Crystal  Space group  Case  Functional  Remark  Result
NiCsBr₃  P6₃/mmc, no. 194  -  optPBE-vdW  -  net magnetization 0.4 μ_B/atom
Al₅Ga₂P₄As₃  P1, no. 1  neutral H in an interstitial position (Hᵢ), supercell size: 28 atoms, reference: pure elements  LDA  doubtful: it includes the strain energy of another functional's geometry  formation energy 1.4 eV
Ga₅As₄Sb  I4̄, no. 82  Cd incorporated on the Ga sublattice (Cd(Ga)) (next to 4 As), 1 of 20 replaced  LDA  doubtful: it includes the strain energy of another functional's geometry  substitution energy E_sub 0.9 eV
LaPtAs  I41md  (110) surface, 7.4 Å film  HSE06  -  IP 3.8 eV
InB₅P₃As₃  Cm, no. 8  Te incorporated on the As sublattice (Te(As)) (next to 3 B and 1 In), 1 of 9 replaced  HSE06  -  D(E) averaged from about 0.4 eV below to about 0.4 eV above EF 0.138 states/eV per atom
Ga₃Ir₄ScLa₂  C222, no. 21  Pd incorporated on the Ir sublattice (Pd(Ir)) (site 3 of 3), 1 of 12 replaced  r2SCAN  -  cell length a 6.020 Å; unit-cell parameter b 6.018 Å; lattice parameter c 10.83 Å; avg. dopant–NN distance (5 neighbors) 2.685 Å; lattice volume change on a per-atom basis 0.472 %
NbHf₄C₂N₃  I4mm, no. 107  neutral missing Nb atom (v(Nb)), supercell size: 50 atoms, reference: pure elements  MS-B86bl  doubtful: it includes the strain energy of another functional's geometry  formation energy 4.1 eV
In₅PAs₃Sb  Imm2, no. 44  (010)-oriented surface, film thickness 8.7 Å  r2SCAN  -  IP 4.9 eV
Y8Ti  -  (100) film, about 10 Å thick ({110} on the underlying cubic axes), with Sc for the outermost Y  r2SCAN  -  D(E) averaged from about 0.2 eV below to about 0.2 eV above EF 1.872 states/eV per atom
ScAl2N3  I-4m2  Sn substituting for Al, 1 in 10  TASK  doubtful: the moment doesn't fit the electron count, so bands are partly filled on this k-mesh  cell spin magnetic moment 0.777 Bohr magnetons; maximum local spin moment 0.076 Bohr magnetons
Cr₃Mo₅N₈  Pmm2, no. 25  neutral missing Mo atom (v(Mo)) (site 4 of 4), supercell size: 32 atoms, reference: pure elements  r2SCAN  doubtful: the cells may be in different spin or electronic states, so their differences needn't come from the stated change  formation energy -1.8 eV
SnZnCu₂Se₄  I4̄2m, no. 121  Mn incorporated on the Cu sublattice (Mn(Cu)), 1 of 8 replaced  PBEsol  doubtful: the moment doesn't fit the electron count, so bands are partly filled on this k-mesh  cell spin magnetic moment 4.517 Bohr magnetons; maximum local spin moment 4.020 Bohr magnetons